crystal & space group & method & result \\
\hline
orthorhombic Ti4VB6 & No. 65 & r2SCAN meta-GGA & imaginary part of the dielectric constant due to interband transitions at 3 eV 15; imaginary part of the dielectric constant due to interband transitions at 5 eV 9.0 \\
monoclinic Hf4Ti2C3P3 & No. 15 & r2SCAN meta-GGA & density of states at the Fermi energy including spin-orbit interaction 0.46 per eV per atom; E_coh (SOC) 6.71 eV per atom \\
orthorhombic Mg3Cu2Ga9 & No. 71 & r2SCAN meta-GGA & calculated Eg 0.0 eV \\
monoclinic CaN2F2 & No. 12 & r2SCAN+rVV10 shifted to the HSE06 gap & n(589 nm) at 38° from the a axis 1.37; refractive index for 589 nm light polarised parallel to the b-axis 1.38; principal refractive index at 589 nm (axis inclined 47° to c) 1.48 \\
ZnSb & P-1 & r2SCAN+rVV10 & average Bader volume of Zn 18.0 Å³; average Bader volume of Sb 33.4 Å³ \\
monoclinic CePu2Br6 & No. 12 & r2SCAN+rVV10 & magnetic moment at the Ce site 1.40 μB; magnetic moment at the Pu site 5.32 μB \\
tetragonal AgBi4F13 & No. 82 & r2SCAN meta-GGA & hole effective mass along the c axis 16 m_0 \\
hexagonal Zn2Mn3O8 & No. 186 & r2SCAN+U & 3d-projected electron count per Zn site in the occupied bands 9.9; centroid of the occupied Zn 3d PDOS (E_VBM = 0) -4.49 eV; 3d-projected electron count per Mn site in the occupied bands 4.8; centroid of the occupied Mn 3d PDOS (E_VBM = 0) -4.23 eV; 2p-projected electron count per O site in the occupied bands 5.0; centroid of the occupied O 2p PDOS (E_VBM = 0) -3.34 eV \\